First-principles data

r2SCAN+rVV10 predicts that a substrate-free ZrO2 film 6 cation layers thick, cut parallel to the (010) plane of the monoclinic P21/c crystal (at -1.5% biaxial strain, bare) (remark: not checked against measurements) has a mean bond length of O bound to 2 cations (at the surface) of 1.98 Å, a mean Bader charge of O bound to 2 cations (at the surface) of -1.24 e, a mean bond length of O bound to 4 cations (at the surface) of 2.22 Å and a mean Bader charge of O bound to 4 cations (at the surface) of -1.38 e. r2SCAN+rVV10 gives a substrate-free Hf0.5Zr0.5O2 film 10 cation layers thick, cut parallel to the (111) plane of the monoclinic P21/c crystal (Hf and Zr in alternate planes, bare) (remark: not checked against measurements) a mean bond length of O bound to 2 cations (at the face with the lower vacuum level) of 2.00 Å, a mean Bader charge of O bound to 2 cations (at the face with the lower vacuum level) of -1.26 e, a mean bond length of O bound to 3 cations (at the face with the lower vacuum level) of 2.15 Å, a mean Bader charge of O bound to 3 cations (at the face with the lower vacuum level) of -1.33 e, a mean bond length of O bound to 4 cations (at the face with the lower vacuum level) of 2.21 Å and a mean Bader charge of O bound to 4 cations (at the face with the lower vacuum level) of -1.35 e. r2SCAN+rVV10 gives a vacuum-separated HfO2 (100) slab containing 6 cation planes and constructed from the non-centrosymmetric orthorhombic structure (space group Pca2_1) (polar axis c, at -1.5% biaxial strain, bare) (remark: not checked against measurements) a mean bond length of O bound to 2 cations (at the surface) of 2.00 Å, a mean Bader charge of O bound to 2 cations (at the surface) of -1.26 e, a mean bond length of O bound to 3 cations (at the surface) of 2.05 Å, a mean Bader charge of O bound to 3 cations (at the surface) of -1.29 e, a mean bond length of O bound to 4 cations (at the surface) of 2.20 Å and a mean Bader charge of O bound to 4 cations (at the surface) of -1.33 e.